First-principles data

When the zinc aluminum selenide Zn2Al2Se5 in No. 164 is calculated with PBEsol+D3(BJ), the bulk modulus is 52 GPa.
When Hg3CdSSe3 in R3m is calculated with MS1, the computed band gap is 0.00 eV.
We ran LDA on AlB3N4 in No. 215 and found that its computed band gap is 3.51 eV.
We ran r2SCAN on Hf2Pd3Ag in P4mm (remark: without LO-TO splitting) and found that its highest zone-center phonon is 186 cm⁻¹.
When Fr4ZnSb2 in R-3m is calculated with HSE06, the computed band gap is 0.93 eV.
When HfPd2Mg in P63/mmc is calculated with HSE06 (remark: doubtful: it includes the strain energy of another functional's geometry), the formation energy is -0.75 eV per atom.
When AgSbS in No. 12 (at 3 gigapascals) is calculated with revTPSS, the volume is 21.6 Å³ per atom.
We ran r2SCAN on ordered Mg0.5Zn0.25Cd0.25Se in No. 82 and found that its formation energy is -1.13 eV per atom.
When Sn3Ge2C in No. 119 is calculated with HSE06, the density of states within about 0.2 eV of the Fermi level is 0.048 states/eV per atom.
We ran PBEsol on the Zr-Ni-Ga compound Zr2Ni2Ga in No. 65 (remark: without LO-TO splitting) and found that its highest zone-center phonon is 262 cm⁻¹.
We ran r2SCAN on Cs2RbAsF6 in No. 225 (+0.8% [110] uniaxial strain) and found that its volume is 21.0 Å³ per atom.
We ran SCAN+rVV10 on Al7P5As2 in No. 160 and found that its hole mass (harmonic mean over directions) is 0.420 m_e.
When Ca2S5O in No. 5 is calculated with PBEsol (remark: doubtful: the cell and its end members may not have kept one structure), the energy of mixing from CaO3 and CaS3 in the Aea2 structure is 74.76 meV/atom.
When TaRhCoZn in I-4m2 (at 20 GPa) is calculated with HSE06 (remark: without LO-TO splitting), the highest zone-center phonon is 270 cm⁻¹.
When ordered Ga2S2Te0.5Se0.5 in No. 44 is calculated with HSE06, the computed band gap is 3.05 eV.
We ran LDA on TiSn2 in I4/mmm and found that its density of states within about 0.2 eV of the Fermi level is 1.112 states/eV per atom and its mean Fermi velocity is 3.878 10⁵ m/s.
When the zinc aluminum tin arsenide ZnAl2SnAs4 in No. 121 is calculated with PBEsol, the volume is 23.9 Å³ per atom.
We ran r2SCAN on ZrSnO4 in I-4m2 (+2.4% biaxial strain in the (001) plane) and found that its strain normal to the (001) plane is -2.675 %.
When the La-Ag-Cu compound La2AgCu in No. 38 is calculated with MACE-MPA-0 (machine-learned potential), the lowest optical phonon at the zone centre (negative if imaginary) is 62.23 cm⁻¹.
We ran HSE06 on CuAuCdGeTe4 in No. 82 and found that its computed smallest direct gap is 0.347 eV and its hole mass (harmonic mean over directions) is 0.091 m_e.
When LaNiO2 in P4/mmm (-2% biaxial strain in the (100) plane) is calculated with SevenNet-0 (machine-learned potential) (remark: without LO-TO splitting), the highest zone-center phonon is 484 cm⁻¹.
When Cd4S3Te in Cm (-1.5% uniaxial strain along [100], other dimensions held) is calculated with HSE06, the mean distance to the nearest neighbour is 2.575 Å, the shortest distance from S to its first shell of neighbours is 2.527 Å and the longest distance from S to its first shell of neighbours is 2.594 Å.
We ran vdW-DF-cx on ScSbO4 in No. 65 (remark: doubtful: it includes the strain energy of another functional's geometry) and found that its formation energy is -2.35 eV per atom.
When the silver indium selenide AgInSe2 in No. 166 (biaxially strained by +1.5% in the (11-20) plane, cell otherwise fixed) is calculated with PBEsol, the lowest optical phonon at the zone centre (negative if imaginary) is 31.96 cm⁻¹.
We ran PBEsol on Cs3PS3 in No. 160 (+1.5% [1-100] uniaxial strain) and found that its lowest optical phonon at the zone centre (negative if imaginary) is 40.41 cm⁻¹, its mean electronic relative permittivity is 4.155 and its long-wavelength refractive index (mean over directions) is 2.038.
When ZrRhAg2 in I4/mmm is calculated with PBEsol, the resistivity times mean free path, ρλ (mean over directions) is 18.51 10⁻¹⁶ Ω m², the resistivity times mean free path, ρλ (in the basal plane) is 14.54 10⁻¹⁶ Ω m², the resistivity times mean free path, ρλ (along c) is 40.78 10⁻¹⁶ Ω m², the Poisson's ratio (Hill average) is 0.338, the longitudinal speed of sound in a polycrystal is 4.842 km/s and the transverse speed of sound in a polycrystal is 2.393 km/s.
We ran LDA on the potassium sodium mercury arsenide K2Na2HgAs2 in No. 166 (remark: doubtful) and found that its hole mass (harmonic mean over directions) is 0.997 m_e.
We ran PBEsol on the zinc oxide ZnO in No. 216 (-2.4% [001] uniaxial strain) and found that its lowest optical phonon at the zone centre (negative if imaginary) is 375.4 cm⁻¹.
When ZrZnCuIn in F-43m is calculated with LDA+SOC, the volume is 16.2 Å³ per atom.
When PbSe2O6 in No. 14 is calculated with r2SCAN, the volume is 16.2 Å³ per atom.
We ran HISS on the cesium sodium lanthanum chloride CsNa2LaCl6 in No. 146 and found that its elastic constant C33 is 20.33 GPa, its elastic constant C44 is 6.55 GPa, its Poisson's ratio (Hill average) is 0.312, its longitudinal speed of sound in a polycrystal is 2.813 km/s, its transverse speed of sound in a polycrystal is 1.470 km/s and its elastic Debye temperature is 155.3 K.
We ran PET-MAD-S 1.6 (machine-learned potential) on the Y-Pd-Al compound Y3PdAl5 in No. 189 (remark: without LO-TO splitting) and found that its highest zone-center phonon is 307 cm⁻¹.